IrPtAl2 (Cmmm) / N12 / lowest zone-center optical phonon frequency (negative if imaginary): 16.39 cm-1
chalcopyrite CuGaSe2 (I-42d, #122) / HSE06 / lowest zone-center optical phonon frequency (negative if imaginary): 63.92 cm-1
monoclinic ZrZnGa (C2/m, #12) / SevenNet-0 (machine-learned potential) / lowest zone-center optical phonon frequency (negative if imaginary): 67.26 cm-1
monoclinic La4Cr4SeS (C2/m, #12) / GGA-PBEsol (remark: not the ground state; doubtful) / lowest zone-center optical phonon frequency (negative if imaginary): 78.75 cm-1
HgInAlTe4 (I-4) / HSE06 / lowest zone-center optical phonon frequency (negative if imaginary): 41.44 cm-1
orthorhombic V9Ti2Re (Cmmm, #65), +1% biaxial strain in the (010) plane / r²SCAN / lowest zone-center optical phonon frequency (negative if imaginary): 133.7 cm-1
AgCuAl2 (R3m) / EAM (force field) (remark: doubtful: it relaxed to a cell whose proportions differ from the given one's by over 8%) / lowest zone-center optical phonon frequency (negative if imaginary): 54.60 cm-1
rhombohedral Ga5N3P2 (R3m, #160) / PET-OMat-S (machine-learned potential) / lowest zone-center optical phonon frequency (negative if imaginary): 58.93 cm-1
tetragonal Au2ZnSnS4 (I-42m, #121) / r²SCAN / lowest zone-center optical phonon frequency (negative if imaginary): -50.76 cm-1
BCl (P42/nmc), at 1 GPa / LDA / lowest zone-center optical phonon frequency (negative if imaginary): -38.70 cm-1
rhombohedral InS (R-3m, #166) / rev-vdW-DF2 / lowest zone-center optical phonon frequency (negative if imaginary): 45.03 cm-1 / mean phonon thermal conductivity κph at a temperature of 300 K: 9.066 W/(m K) / lattice thermal conductivity perpendicular to the c axis at 300 K: 12.62 W/(m K) / c-axis phonon thermal conductivity κph at T = 300 K: 1.948 W/(m K) / mean phonon thermal conductivity κph at 300 K, excluding phonon-isotope scattering: 9.130 W/(m K)
tetragonal Hf4PtCo (P4/mmm, #123) / MACE-MPA-0 (machine-learned potential) / lowest zone-center optical phonon frequency (negative if imaginary): 53.33 cm-1
tetragonal GeSiC2 (P-4m2, #115), -1.2% biaxial strain in the (001) plane / r²SCAN / lowest zone-center optical phonon frequency (negative if imaginary): 290.1 cm-1 / mean phonon thermal conductivity κph at a temperature of 300 K: 247.2 W/(m K) / lattice thermal conductivity perpendicular to the c axis at 300 K: 266.2 W/(m K) / c-axis phonon thermal conductivity κph at T = 300 K: 208.9 W/(m K) / mean phonon thermal conductivity κph at 300 K, excluding phonon-isotope scattering: 386.4 W/(m K)
Fe5Sn (Cmmm), on the lattice of Fe5Ge / PET-OMat-S (machine-learned potential) / lowest zone-center optical phonon frequency (negative if imaginary): 105.7 cm-1
tetragonal BaScSiF (P4/nmm, #129), -1.5% biaxial strain in the (100) plane / GGA-PBEsol / lowest zone-center optical phonon frequency (negative if imaginary): 67.43 cm-1
rhombohedral Ge4SnSSe4 (R3m, #160), +2.25% uniaxial strain along [1-100] / r²SCAN / lowest zone-center optical phonon frequency (negative if imaginary): 34.05 cm-1
monoclinic SiO2 (P21, #4), at 8 GPa / r²SCAN / lowest zone-center optical phonon frequency (negative if imaginary): 55.91 cm-1 / mean electronic dielectric constant ε∞: 2.419 / mean long-wavelength refractive index: 1.555; vs experiment: SiO2 (amorphous) at ambient pressure: refractive index 1.46 (glass); SiO2 (phase not stated) at ambient pressure: electronic permittivity 2.3 (from n squared)
tetragonal ScTaO4 (I41/a, #88) / r²SCAN / lowest zone-center optical phonon frequency (negative if imaginary): 76.93 cm-1 / mean electronic dielectric constant ε∞: 4.911 / mean long-wavelength refractive index: 2.216 / linear birefringence (e-ray index minus o-ray index): -0.106
cubic MoGe (P213, #198) / GGA-PBEsol / lowest zone-center optical phonon frequency (negative if imaginary): 105.9 cm-1
monoclinic CdPSeS2 (C2/m, #12) / rVV10 / lowest zone-center optical phonon frequency (negative if imaginary): 13.59 cm-1
orthorhombic Ni5Pb (Cmmm, #65) / r²SCAN (remark: doubtful: the result may have an error that comes from the set-up or the analysis) / lowest zone-center optical phonon frequency (negative if imaginary): -386.4 cm-1
cubic LiZrRuSb (F-43m, #216) / GGA-PBEsol / lowest zone-center optical phonon frequency (negative if imaginary): 175.1 cm-1 / mean electronic dielectric constant ε∞: 18.29 / mean long-wavelength refractive index: 4.277 / linear birefringence (e-ray index minus o-ray index): 0.000
MoIr (P4/mmm) / r²SCAN / lowest zone-center optical phonon frequency (negative if imaginary): 135.9 cm-1 / phonon-limited basal-plane resistivity at 300 K: 7.340 micro-ohm cm / e-ph resistivity at 300 K (I ∥ c): 7.443 micro-ohm cm / EPC constant λ: 0.383 / average distance an electron travels between collisions at 300 K: 12.42 nm
cubic CrFeCoSn (F-43m, #216) / r²SCAN (remark: doubtful: the cells may be in different spin or electronic states, so their differences needn't come from the stated change) / lowest zone-center optical phonon frequency (negative if imaginary): 153.3 cm-1
cubic SnHg3S4 (P-43m, #215) / PET-MAD-S 1.6 (machine-learned potential) / lowest zone-center optical phonon frequency (negative if imaginary): 24.34 cm-1
tetragonal Na2TlPSe4 (I-42m, #121) / r²SCAN / lowest zone-center optical phonon frequency (negative if imaginary): 24.37 cm-1 / mean electronic dielectric constant ε∞: 5.255 / mean long-wavelength refractive index: 2.292 / linear birefringence (e-ray index minus o-ray index): 0.151
trigonal CV2 (P-3m1, #164), -1.2% uniaxial strain along [11-20] / HSE06 / lowest zone-center optical phonon frequency (negative if imaginary): 210.3 cm-1
tetragonal La2Pd2PAsO2 (P4mm, #99) / GGA-PBEsol / lowest zone-center optical phonon frequency (negative if imaginary): 61.45 cm-1
Pb3HgSTe3 (R3m) / r²SCAN / lowest zone-center optical phonon frequency (negative if imaginary): 12.56 cm-1
tetragonal CaLaSe2 (P4/mmm, #123) / LDA / lowest zone-center optical phonon frequency (negative if imaginary): 80.05 cm-1
rhombohedral La2ScInO6 (R-3, #148) / HSE06 / lowest zone-center optical phonon frequency (negative if imaginary): -76.46 cm-1
cubic TeN2 (Fd-3m, #227), on the lattice of WN2 / r²SCAN / lowest zone-center optical phonon frequency (negative if imaginary): -252.8 cm-1